A nickel atom occupying a silicon lattice site in zinc-blende Si0.5Ge0.5 (space group F-43m) (an ordered alloy, charge +1, spin 1/2, about C3v symmetry, nucleus: Ge with 4 Si at 2.40 Å, 6.04 Å from the atom with the most spin, mean of 3 alike) was studied in HSE06 (remark: sensitive to the k-mesh; the isotropic part lacks core polarization), where its a_iso(⁷³Ge) equals -5.75 MHz and its anisotropic ⁷³Ge hyperfine coupling constant b (A∥ = a + 2b) equals -1.55 MHz.
Within PBEsol, non-polar orthorhombic (Pbcn) HfO2 with Ho on 6.25% of the cation sites and compensating vacancies on 1.56% of the O sites (stress-free, one quasi-random Hf30Ho2O63 cell) (remark: not checked against measurements) is found to have a relative energy with respect to the ferroelectric Pca2_1 phase of 86.0 meV per formula unit.